DFT results

Task: estimate the DFT-LDA result for rutile-phase TiO2 containing 2 Sc in place of Ti and 1 vacant O site per 8 formula units (lowest arrangement found, (110) film clamped to the lattice of SnO2, space group Cm, the ideal rutile cell's axes a ≤ b) (remark: not checked against measurements; for one orientation of the dopants; undoped rutile TiO2 comes out much too soft; includes local shifts around the defects).
Answer: mean polar displacement of Ti along a 0.028 Å, mean polar displacement of Ti along b 0.012 Å, mean polar displacement of Ti along c 0.000 Å and ionic polarization from formal charges 0.9 μC/cm²

Q: What does r2SCAN+rVV10 give for a rutile cell of 8 TiO2 formula units in which hafnium replaces 6 of the titanium atoms (one quasi-random cell, stress-free, space group Cm, the ideal rutile cell's axes a ≤ b) (remark: not checked against measurements; undoped rutile TiO2 comes out much too soft; includes local shifts around the defects)?
A: The mean polar displacement of Ti along a is 0.090 Å, the mean polar displacement of Ti along b is 0.090 Å and the mean polar displacement of Ti along c is 0.008 Å.

Q: What does GGA-PBEsol give for perovskite SrTiO3 with 2 Y substituting for Ti and 1 O vacancy per 8 formula units (lowest arrangement found, stress-free, space group P1, pseudocubic axes a ≤ b ≤ c) (remark: not checked against measurements; omits the quantum motion that keeps real SrTiO3 non-polar; includes local shifts around the defects)?
A: The mean polar displacement of Ti along a is 0.078 Å, the mean polar displacement of Ti along b is 0.018 Å and the mean polar displacement of Ti along c is 0.082 Å.

Task: estimate the DFT-LDA result for perovskite-type SrTiO3 with 2 Nd and 1 vacancy, both on the Sr sublattice, per 4 formula units (lowest arrangement found, stress-free, space group Cm, pseudocubic axes a ≤ b ≤ c) (remark: not checked against measurements; omits the quantum motion that keeps real SrTiO3 non-polar; includes local shifts around the defects).
Answer: mean polar displacement of Ti along a 0.000 Å, mean polar displacement of Ti along b 0.022 Å and mean polar displacement of Ti along c 0.034 Å

Task: estimate the r2SCAN+rVV10 result for a rutile cell of 8 TiO2 formula units in which zirconium replaces 1 of the titanium atoms ((110) film at +2% biaxial strain, space group Cm, the ideal rutile cell's axes a ≤ b) (remark: not checked against measurements; functionals disagree on how polar it is; for one orientation of the dopants; its symmetry isn't settled; undoped rutile TiO2 comes out much too soft; includes local shifts around the defects).
Answer: mean polar displacement of Ti along a 0.004 Å, mean polar displacement of Ti along b 0.004 Å and mean polar displacement of Ti along c 0.001 Å

Q: What does DFT-LDA give for a (100) superlattice of rutile TiO2 and SnO2 (3 and 3 cation planes in turn, stress-free, space group P2, the ideal rutile cell's axes) (remark: not checked against measurements; undoped rutile TiO2 comes out much too soft)?
A: The mean polar displacement of Ti along a is 0.000 Å, the mean polar displacement of Ti along b is 0.000 Å and the mean polar displacement of Ti along c is 0.147 Å.

Task: estimate the DFT-LDA result for anatase TiO2:Zn (1 Zn replacing Ti, 1 O vacancy, 12-formula-unit cell) (lowest arrangement found, stress-free, space group Cm, the ideal anatase cell's axes a ≤ b) (remark: not checked against measurements; an anion lies between two sites, so this means little; includes local shifts around the defects).
Answer: mean polar displacement of Ti along a 0.000 Å, mean polar displacement of Ti along b 0.011 Å, mean polar displacement of Ti along c 0.017 Å and ionic polarization from formal charges 4.9 μC/cm²

Q: What does GGA-PBEsol give for anatase TiO2 with 1 Er for Ti and 1 F for O in 8 formula units (lowest arrangement found, stress-free, space group Cm, the ideal anatase cell's axes a ≤ b) (remark: not checked against measurements; functionals disagree on whether it's polar; includes local shifts around the defects)?
A: The mean polar displacement of Ti along a is 0.005 Å, the mean polar displacement of Ti along b is 0.000 Å and the mean polar displacement of Ti along c is 0.050 Å.

Q: What does GGA-PBEsol give for anatase TiO2 with 1 Al for Ti and 1 interstitial Li in 16 formula units (lowest arrangement found, stress-free, space group C2, the ideal anatase cell's axes a ≤ b) (remark: not checked against measurements; includes local shifts around the defects)?
A: The mean polar displacement of Ti along a is 0.004 Å, the mean polar displacement of Ti along b is 0.004 Å, the mean polar displacement of Ti along c is 0.000 Å and the ionic polarization from formal charges is 0.8 μC/cm².

Task: estimate the DFT-LDA result for anatase TiO2:Ba (1 Ba replacing Ti, 1 O vacancy, 16-formula-unit cell) (lowest arrangement found, stress-free, space group Pm, the ideal anatase cell's axes a ≤ b) (remark: not checked against measurements; the anatase cell is partly reconstructed; functionals disagree on whether it's polar; includes local shifts around the defects).
Answer: mean polar displacement of Ti along a 0.000 Å, mean polar displacement of Ti along b 0.042 Å and mean polar displacement of Ti along c 0.041 Å

Task: estimate the GGA-PBEsol result for a perovskite cell of 8 SrTiO3 units with co-substitution of 6 Sr by La and 6 Ti by Al (one quasi-random cell, stress-free, space group Ama2, pseudocubic axes a ≤ b ≤ c) (remark: not checked against measurements; omits the quantum motion that keeps real SrTiO3 non-polar; includes local shifts around the defects).
Answer: mean polar displacement of Ti along a 0.000 Å, mean polar displacement of Ti along b 0.028 Å, mean polar displacement of Ti along c 0.028 Å and ionic polarization from formal charges 0.3 μC/cm²

Q: What does r2SCAN+rVV10 give for anatase TiO2 with 1 Mg for Ti and 2 Sb for Ti in 8 formula units (lowest arrangement found, stress-free, space group P2, the ideal anatase cell's axes a ≤ b) (remark: not checked against measurements; includes local shifts around the defects)?
A: The mean polar displacement of Ti along a is 0.010 Å, the mean polar displacement of Ti along b is 0.010 Å, the mean polar displacement of Ti along c is 0.000 Å and the ionic polarization from formal charges is 1.3 μC/cm².

Task: estimate the DFT-LDA result for Ga-doped anatase TiO2 with 2 Ga on the Ti sublattice and 2 H at interstitial sites per 8 f.u. (lowest arrangement found, stress-free, space group P21, the ideal anatase cell's axes a ≤ b) (remark: not checked against measurements; includes local shifts around the defects).
Answer: mean polar displacement of Ti along a 0.017 Å, mean polar displacement of Ti along b 0.017 Å, mean polar displacement of Ti along c 0.000 Å and ionic polarization from formal charges 3.2 μC/cm²

Task: estimate the r2SCAN+rVV10 result for anatase TiO2 with 3 Ce for Ti in 8 formula units (one quasi-random cell, stress-free, space group P1, the ideal anatase cell's axes a ≤ b) (remark: not checked against measurements; the anatase cell is probably only metastable; the anatase cell is partly reconstructed; functionals give different forms of the anatase cell; functionals disagree on how polar it is; the relaxation didn't fully converge; includes local shifts around the defects).
Answer: mean polar displacement of Ti along a 0.075 Å, mean polar displacement of Ti along b 0.088 Å, mean polar displacement of Ti along c 0.106 Å and ionic polarization from formal charges 24.2 μC/cm²

Task: estimate the r2SCAN+rVV10 result for perovskite SrTiO3:Ca (4 Ca_Sr per 8 f.u.) (one quasi-random cell, (001) film at -2% biaxial strain, space group P42mc, pseudocubic axes a ≤ b) (remark: not checked against measurements; the perovskite cell's tilts and polarity may come from its cation order; for one orientation of the dopants; omits the quantum motion that keeps real SrTiO3 non-polar; includes local shifts around the defects).
Answer: mean polar displacement of Ti along a 0.000 Å, mean polar displacement of Ti along b 0.000 Å and mean polar displacement of Ti along c 0.219 Å

Task: estimate the DFT-LDA result for SrTiO3 perovskite ((111) film at +0.5% biaxial strain, space group Cc, pseudocubic axes a ≤ b ≤ c) (remark: not checked against measurements; functionals disagree on how polar it is; omits the quantum motion that keeps real SrTiO3 non-polar).
Answer: mean polar displacement of Ti along a 0.016 Å, mean polar displacement of Ti along b 0.017 Å and mean polar displacement of Ti along c 0.017 Å

Task: estimate the DFT-LDA result for a perovskite cell of 8 CaTiO3 units with co-substitution of 4 Ca by La and 4 Ti by Al (one quasi-random cell, stress-free, space group P1, pseudocubic axes a ≤ b ≤ c) (remark: not checked against measurements; the perovskite cell's tilts and polarity may come from its cation order; includes local shifts around the defects).
Answer: mean polar displacement of Ti along a 0.000 Å, mean polar displacement of Ti along b 0.024 Å, mean polar displacement of Ti along c 0.018 Å and ionic polarization from formal charges 0.8 μC/cm²

Task: estimate the GGA-PBEsol result for N-doped anatase TiO2 with 1 N on the O sublattice and 1 H at interstitial sites per 8 f.u. (lowest arrangement found, stress-free, space group Cm, the ideal anatase cell's axes a ≤ b) (remark: not checked against measurements; includes local shifts around the defects).
Answer: mean polar displacement of Ti along a 0.022 Å, mean polar displacement of Ti along b 0.000 Å, mean polar displacement of Ti along c 0.005 Å and ionic polarization from formal charges 3.9 μC/cm²

Task: estimate the GGA-PBEsol result for rutile-phase TiO2 containing 2 Al in place of Ti and 1 vacant O site per 16 formula units (lowest arrangement found, (110) film clamped to the lattice of SnO2, space group P1, the ideal rutile cell's axes a ≤ b) (remark: not checked against measurements; the rutile cell can't hold a distortion that may lower it; for one orientation of the dopants; undoped rutile TiO2 comes out much too soft; includes local shifts around the defects).
Answer: mean polar displacement of Ti along a 0.050 Å, mean polar displacement of Ti along b 0.018 Å and mean polar displacement of Ti along c 0.034 Å

Task: estimate the r2SCAN+rVV10 result for a perovskite-type SrTiO3/CaHfO3 superlattice with (001) interfaces (1 and 1 cation planes in turn, stress-free, space group Pc, pseudocubic axes a ≤ b) (remark: not checked against measurements; omits the quantum motion that keeps real SrTiO3 non-polar).
Answer: mean polar displacement of Ti along a 0.110 Å, mean polar displacement of Ti along b 0.110 Å and mean polar displacement of Ti along c 0.074 Å

Q: What does GGA-PBEsol give for rutile TiO2 with 2 Al for Ti and 1 O vacancy in 8 formula units (lowest arrangement found, (101) film strained 50% of the way to the lattice of IrO2, space group P1, the ideal rutile cell's axes) (remark: not checked against measurements; undoped rutile TiO2 comes out much too soft; includes local shifts around the defects)?
A: The mean polar displacement of Ti along a is 0.043 Å, the mean polar displacement of Ti along b is 0.041 Å, the mean polar displacement of Ti along c is 0.046 Å and the ionic polarization from formal charges is 13.5 μC/cm².

Q: What does r2SCAN+rVV10 give for a (101) superlattice of rutile TiO2 and HfO2 (1 and 1 cation planes in turn, stress-free, space group Pc, the ideal rutile cell's axes) (remark: not checked against measurements; undoped rutile TiO2 comes out much too soft)?
A: The mean polar displacement of Ti along a is 0.123 Å, the mean polar displacement of Ti along b is 0.000 Å and the mean polar displacement of Ti along c is 0.068 Å.

Task: estimate the GGA-PBEsol result for Ruddlesden-Popper Ca3Ti2O7 (stress-free, space group Cmc21, the ideal Ruddlesden-Popper cell's axes a ≤ b) (remark: not checked against measurements).
Answer: mean polar displacement of Ti along a 0.053 Å, mean polar displacement of Ti along b 0.053 Å and mean polar displacement of Ti along c 0.000 Å

Q: What does r2SCAN+rVV10 give for perovskite SrTiO3 with 1 Zr for Ti in 4 formula units ((001) film at +1% biaxial strain, space group P1, pseudocubic axes a ≤ b) (remark: not checked against measurements; for one orientation of the dopants; omits the quantum motion that keeps real SrTiO3 non-polar; includes local shifts around the defects)?
A: The mean polar displacement of Ti along a is 0.087 Å, the mean polar displacement of Ti along b is 0.086 Å and the mean polar displacement of Ti along c is 0.070 Å.